K₂Ba₂W₃O₁₂ [No. 1]
functional: PBEsol
formation enthalpy: -2.48 eV atom⁻¹

Mg₄Ni₂SiO₈ [No. 139]
functional: a study of an altermagnet's splitting in HSE06 (with r2SCAN's k-mesh correction)
remark: from a coarse k-mesh
mean AM spin splitting at the HSE06 level: 0.064 eV

HgPdSe2 [C2/m]
functional: r2SCAN+rVV10
εs: 15.7

CdZnSiTe₄ [No. 82]
functional: HSE06
computed VBM–CBM gap: 1.67 eV

SrAg₆O₈ [No. 200]
functional: r2SCAN
magnetization M: 0.00 μB/atom

Gd6Tl2BN [Fm-3m]
functional: r2SCAN
largest local moment: 7.02 Bohr magnetons
volume magnetization μ0M: 0.00 T
abs(P(EF)): 0.0 %
magnetic energy difference ΔE = E_other − EFM (lowest-energy other order): -33 meV per magnetic atom

ScCo₆Ge₆ [No. 191]
functional: r2SCAN
formation enthalpy: -0.21 eV atom⁻¹

chalcopyrite CuGaSe₂
functional: PBEsol
mass density: 5.63 g cm⁻³
expt.: density = 5.45 g/cm³ (chalcopyrite)

LiTiPtGa [F-43m]
functional: r2SCAN
mass density: 9.18 g cm⁻³
energy relative to the most stable decomposition products: 184 meV atom⁻¹
E_coh per atom: 4.38 eV atom⁻¹
Fermi-level density of states: 0.56 per eV per atom

ZnBeGe2N4 [I-4]
functional: r2SCAN+rVV10
atomic volume: 10.2 Å^3/atom

Ti₄MoAl₃ [No. 166]
functional: PBE
G: 37.6 GPa
Young modulus: 103 GPa

Y₃GaI₃ [No. 162]
functional: r2SCAN
atomic volume: 35.6 Å^3/atom

Zr3CdAl3 [P-6m2], no spin
functional: r2SCAN
formation enthalpy: -0.33 eV atom⁻¹

Li4BiSe2I3 [R-3m]
functional: HSE06
computed Eg^dir: 1.78 eV

In₆CrO₁₂ [No. 148]
functional: r2SCAN
atomic volume: 11.9 Å^3/atom

MgHfO3 [R-3]
functional: PBE0
computed VBM–CBM gap: 7.53 eV

IrOs2O6 [P42/mnm]
functional: r2SCAN
atomic volume: 10.6 Å^3/atom

AgCO₃ [No. 15]
functional: rev-vdW-DF2
atomic volume: 11.7 Å^3/atom

RuVSbO6 [P42nm]
functional: r2SCAN
formation enthalpy: -1.77 eV atom⁻¹

Hg2SiSe4 [I-4]
functional: r2SCAN+rVV10
magnetization M: 0.00 μB/atom

PdTa2S6 [C2/m]
functional: HSE06+D3
formation enthalpy: -0.97 eV atom⁻¹

CrB₂ [No. 166]
functional: r2SCAN
formation enthalpy: -0.34 eV atom⁻¹
expt.: CrB2 (C32, hexagonal, P6/mmm): formation enthalpy = -31 kcal/mol

Ba₂MnO₃ [No. 20]
functional: a study of an altermagnet's splitting in HSE06 (with r2SCAN's k-mesh correction)
remark: from a coarse k-mesh
mean AM spin splitting at the HSE06 level: 0.032 eV

SrZnCl₄ [No. 88]
functional: r2SCAN
G: 15 GPa
Young modulus: 40 GPa